Simulation summary

* LiCl [P63mc]: r²SCAN ρ_calc 1.72 g/cm^3, formation energy ΔE_cp relative to the most competing phases -2016 meV atom⁻¹, E_coh per atom 3.51 eV per atom; vs expt.: LiCl (Fm-3m): density = 2.068 g/cm³ (single crystal, 295 K), cohesive energy = 164.8 kcal/mol, or 3.573 eV per atom
* WOCl2 [Immm]: r²SCAN+U+rVV10 ρ_calc 5.66 g/cm^3, formation energy ΔE_cp relative to the most competing phases 74 meV atom⁻¹, electronic density of states at the Fermi level N(E_F) 0.10 per eV per atom; vs expt.: WOCl2 (monoclinic): density = 5.92 g/cm³